Calculated properties

[HSE06] MoScMgO₄ [Imma]: largest sphere-integrated Mo moment magnitude = 1.64 Bohr magnetons
[HSE06] YbTbS₃ [Cmcm] (remark: 4f moments left out): largest sphere-integrated Yb moment magnitude = 0.97 Bohr magnetons
[HSE06] CrKRb₂OF₅ [Fmm2]: largest sphere-integrated Cr moment magnitude = 1.66 Bohr magnetons, largest sphere-integrated O moment magnitude = 0.17 Bohr magnetons
[HSE06] PrFeGe2O7 [P21/c] (remark: 4f moments left out): largest sphere-integrated Fe moment magnitude = 3.95 Bohr magnetons, largest sphere-integrated O moment magnitude = 0.13 Bohr magnetons